compound & method & remark & result \\
\hline
Rh (001)–wurtzite-structured ZnO (10−10) interface & r2SCAN+rVV10 with HSE06 band edges & - & n-type barrier height 0.482 eV \\
I41md NbAs(101) on F-43m GaSb(110) & r2SCAN+rVV10 with HSE06 band edges & this method failed a lab check: a barrier's change between two metals on one substrate & n-type barrier height 0.197 eV; p-type barrier height 0.418 eV \\
Fm-3m Ag (100) on a Fm-3m CaS (100) substrate & r2SCAN+rVV10 with HSE06 band edges & this method failed a lab check: a barrier's change between two metals on one substrate & n-type barrier height 1.11 eV; p-type barrier height 2.28 eV \\
PdCoO2 on InGaAs2(001) & r2SCAN with HSE06 band edges & this method failed a lab check: a barrier's change between two contacts on one III–V crystal; this method failed a lab check: a barrier's change between two nitrides or other such compounds on Si or Ge & n-type barrier height -0.486 eV; p-type barrier height 1.00 eV \\
CdS (10-10)/ZrC interface & r2SCAN with HSE06 band edges & this method failed a lab check: a barrier's change between two contacts on one III–V crystal; this method failed a lab check: a barrier's change between two nitrides or other such compounds on Si or Ge & n-type barrier height -0.214 eV; p-type barrier height 2.38 eV \\
Os on GaP(110) & r2SCAN with HSE06 band edges & this method failed a lab check: a barrier's change between two contacts on one III–V crystal; this method failed a lab check: a barrier's change between two nitrides or other such compounds on Si or Ge & n-type barrier height 0.945 eV; p-type barrier height 1.29 eV \\
I4/mcm Ta2B(101) on F-43m BAs(110) & r2SCAN+rVV10 with HSE06 band edges & this method failed a lab check: a barrier's change between two metals on one substrate & n-type barrier height 1.13 eV; p-type barrier height 0.619 eV \\
P4_2/mnm MoO2 (101) on a P-3m1 CaI2 (0001) substrate & r2SCAN+rVV10 with HSE06 band edges & this method failed a lab check: a barrier's change between two metals on one substrate & n-type barrier height 0.700 eV; p-type barrier height 3.58 eV \\
Fddd TiSi2 (001) on a Pnma SrSnO3 (010) substrate & r2SCAN+rVV10 with HSE06 band edges & this method failed a lab check: a barrier's change between two metals on one substrate & n-type barrier height 0.0391 eV; p-type barrier height 3.53 eV \\
R-3m PdCoO2 (0001) on a P6_3/mmc WSe2 (0001) substrate & r2SCAN+rVV10 with HSE06 band edges & this method failed a lab check: a barrier's change between two metals on one substrate & n-type barrier height 0.517 eV; p-type barrier height 0.899 eV \\
Pm-3m Ti3AlN (100) on a Pm-3m KMgF3 (100) substrate & r2SCAN+rVV10 with HSE06 band edges & this method failed a lab check: a barrier's change between two metals on one substrate & n-type barrier height 2.32 eV; p-type barrier height 7.47 eV \\
Cmce Ga (100) on a Fd-3m C (111) substrate, lattice match 2 & r2SCAN+rVV10 with HSE06 band edges & this method failed a lab check: a barrier's change between two metals on one substrate & n-type barrier height 4.15 eV; p-type barrier height 1.16 eV \\
Pnnm NiSb2 (101) on a P4_2/mnm MgSb2O6 (100) substrate & r2SCAN+rVV10 with HSE06 band edges & this method failed a lab check: a barrier's change between two metals on one substrate & n-type barrier height -0.120 eV; p-type barrier height 3.39 eV \\
monolayer WSi2N4 on Ca2N & r2SCAN+rVV10 with HSE06 band edges & this method failed a lab check: a barrier's change between two contacts, against spectra & n-type barrier height -0.0536 eV; p-type barrier height 2.75 eV \\
Pnma IrGe (011) on a F-43m TaRuSb (110) substrate & r2SCAN+rVV10 with HSE06 band edges & this method failed a lab check: a barrier's change between two metals on one substrate & n-type barrier height 0.461 eV; p-type barrier height 0.785 eV \\
Si (111)/Lu5Si3 interface & r2SCAN with HSE06 band edges & - & n-type barrier height 0.177 eV; p-type barrier height 0.942 eV \\
Fd-3m LaNi2(100) on P63mc AlN(11-20) & r2SCAN+rVV10 with HSE06 band edges & this method failed a lab check: a barrier's change between two metals on one substrate & n-type barrier height 2.57 eV; p-type barrier height 3.08 eV \\
I4/m Ti5Se4(100) on F-43m SiGe(110) & r2SCAN+rVV10 with HSE06 band edges & this method failed a lab check: a barrier's change between two metals on one substrate & n-type barrier height 0.741 eV; p-type barrier height 0.267 eV \\
I4/mcm Pt3Ge(112) on P21/c Pb2O3(100) & r2SCAN+rVV10 with HSE06 band edges & this method failed a lab check: a barrier's change between two metals on one substrate & n-type barrier height 0.423 eV; p-type barrier height 1.56 eV \\
Imm2 Cu2SnTe3 (010) on a Fm-3m NaCl (100) substrate & r2SCAN+rVV10 with HSE06 band edges & this method failed a lab check: a barrier's change between two metals on one substrate & n-type barrier height 3.64 eV; p-type barrier height 3.04 eV \\
P6_3/mcm Hf5Ge3 (10-10) on a F-43m ZnSe (110) substrate & r2SCAN+rVV10 with HSE06 band edges & this method failed a lab check: a barrier's change between two metals on one substrate & n-type barrier height 0.393 eV; p-type barrier height 1.95 eV \\
R-3m PtCoO2 (01-12) on a P6_3mc GaN (0001)B substrate, lattice match 2 & r2SCAN+rVV10 with HSE06 band edges & this method failed a lab check: a barrier's change between two metals on one substrate & n-type barrier height 1.75 eV; p-type barrier height 1.45 eV \\
RuO2 on BeTe(110) & r2SCAN with HSE06 band edges & this method failed a lab check: a barrier's change between two contacts on one III–V crystal; this method failed a lab check: a barrier's change between two nitrides or other such compounds on Si or Ge & n-type barrier height 2.16 eV; p-type barrier height 0.245 eV \\
Fm-3m Pt (111) on a R-3c TeO3 (11-20) substrate, lattice match 2 & r2SCAN+rVV10 with HSE06 band edges & this method failed a lab check: a barrier's change between two metals on one substrate & n-type barrier height -0.0604 eV; p-type barrier height 3.21 eV \\
Pm-3m PdCu3 (100) on a F-43m BeTe (100) substrate & r2SCAN+rVV10 with HSE06 band edges & this method failed a lab check: a barrier's change between two metals on one substrate & n-type barrier height 1.68 eV; p-type barrier height 0.699 eV \\
Im-3m W (110) on a Fm-3m HfO2 (111) substrate & r2SCAN+rVV10 with HSE06 band edges & this method failed a lab check: a barrier's change between two metals on one substrate & n-type barrier height 1.48 eV; p-type barrier height 3.95 eV \\
Fm-3m Co2FeAl (111) on a F-43m BN (110) substrate & r2SCAN+rVV10 with HSE06 band edges & this method failed a lab check: a barrier's change between two metals on one substrate & n-type barrier height 2.97 eV; p-type barrier height 2.82 eV \\
AlGaAs2 (001)/Sn interface & r2SCAN with HSE06 band edges & this method failed a lab check: a barrier's change between two contacts on one III–V crystal; this method failed a lab check: a barrier's change between two nitrides or other such compounds on Si or Ge & n-type barrier height 0.831 eV; p-type barrier height 0.908 eV \\
I4/mcm Zr2Si (101) on a P6_3mc AlN (11-20) substrate, lattice match 2 & r2SCAN+rVV10 with HSE06 band edges & this method failed a lab check: a barrier's change between two metals on one substrate & n-type barrier height 2.49 eV; p-type barrier height 3.15 eV \\
InGaP2 (001)/Pt2Ge interface & r2SCAN with HSE06 band edges & this method failed a lab check: a barrier's change between two contacts on one III–V crystal; this method failed a lab check: a barrier's change between two nitrides or other such compounds on Si or Ge & n-type barrier height 1.09 eV; p-type barrier height 0.643 eV \\
Fm-3m Pt(111) on P63/mmc GaS(0001), fit 2 & r2SCAN+rVV10 with HSE06 band edges & this method failed a lab check: a barrier's change between two metals on one substrate & n-type barrier height 0.819 eV; p-type barrier height 1.46 eV \\
P-3m1 Co2AlSi2(0001) on P63mc AlN(10-10) & r2SCAN+rVV10 with HSE06 band edges & this method failed a lab check: a barrier's change between two metals on one substrate & n-type barrier height 2.61 eV; p-type barrier height 3.04 eV \\